Calculated properties

Task: estimate the HSE06 result for LuGa3SiGe3O14 in C2/m (remark: doubtful: it includes the strain energy of another functional's geometry).
Answer: energy of mixing from Lu4SiGe3O14 and Ga4SiGe3O14 in the R-3m structure -1.081 meV/atom